First-principles data

When InMn₂Rh₃ in P4/mmm, #123 (uniaxially strained by +1.6% along [001]) is calculated with BLYP, the net moment is 1.38 μB per atom.